At the ωB97M-V//ωB97X-D3(BJ) level, the gas-phase ion-pair formation e⁻ + SiMe3(OPh) → SiMe3⁺ + OPh⁻ + e⁻ (remark: not checked against measurements) shows a thermochemical threshold E_th(0 K) of 8.26 eV.

According to HSE06 hybrid DFT, an O vacancy holding one H (charge 0; as H on metal; the missing O was bonded to 2 In and 2 Zn; nearest metals In at 1.8 Å, In at 2.2 Å, Zn at 2.3 Å, Zn at 2.5 Å and Ga at 4.0 Å) in low-density non-crystalline InGaZnO₄ (mass density 5.24 g/cm³) (remark: not checked against measurements; a learned potential made the glass) has an energy of charge state q minus the mean energy of states q−1 and q+1 (q is never stable when positive) of 0.82 eV.

According to transition-state theory on r2SCAN+rVV10, the reaction O-H* + hexyne → O-(hexyne·H)* (hexyne = 3-hexyne) on amorphous SiO₂ surface bearing 4.1 OH groups per nm² (in-plane cell area 1.45 nm², pressure of the gas 10 Pa) (remark: this method missed its lab check on sticking probabilities; one patch of a glass that a learned potential made; the slab has a lower form) has an Arrhenius activation energy of the surface reaction starting from the adsorbed state at 250 °C of 1.41 eV, a log10(A / s⁻¹) for the reaction from the adsorbed state at 250 °C of 11.0, a log k (base 10, k in s⁻¹) for the surface reaction from the adsorbed state at 250 °C of -2.6, a lg(k_rev/s⁻¹), T = 250 °C of -6.9 and a log10 of the probability of reaction per gas-surface collision at 250 °C of -11.7.

At the PBEsol on rescaled r2SCAN geometries level, a free-standing (001) nanofilm (thickness 0.84 nm) of NiSi (Pnma) (12 atomic planes, both sides ending in Si 0.59 Å above the adjacent Ni plane as cut, ordered O overlayer adsorbed on the upper side at 5.9 atoms nm⁻², current in the [100] direction at 300 K) (remark: not checked against measurements) shows a ballistic conductance per unit width of 4.82 G₀/nm, a ballistic conductance per unit area of 0.448 ×10¹⁵ S/m², a conductance per unit cross section relative to bulk in the ballistic limit of 0.685 and a conductivity normalised by its bulk value at the same constant τ of 0.409.

According to HSE06//r2SCAN+rVV10, HF-dosed m-HfO₂(1̄11), initially clean, at an uptake of 10.7 HF nm⁻² (1.31 nm^2 surface supercell) (remark: a rebuilt layer, which a real surface needn't reach) has a HOMO level of the slab's upper half relative to vacuum of -8.61 eV and a conduction band minimum of the slab's upper half relative to vacuum of -2.57 eV.

At the RPBE level, Mo (Im-3m) (in tension along [211], other stresses relaxed) shows a true stress at 15% elongation of 23.8 GPa, a true stress at 17.5% elongation of 25.2 GPa, a true stress at 19.2% elongation of 25.5 GPa, a true stress at 20% elongation of 25.4 GPa, a true stress at 21.2% elongation of 24.8 GPa and a true stress at 22.5% elongation of 22.2 GPa.

According to r2SCAN+rVV10 with HSE06 band edges, Cuᵢ in rhombohedral GeTe (using elemental reference phases for the atomic chemical potentials) (remark: a lower state may be missing; not checked against measurements) has a formation energy for E_F in the middle of the band gap of 1.10 eV and an energetically most favorable charge state, Fermi level halfway between VBM and CBM of 1 e.

According to PW6B95-D3(BJ)//ωB97X-D3(BJ), gaseous Mo(N(SiH3)2)(N(CH3)2)3 has an E_T − E_S of 36.9 kJ/mol.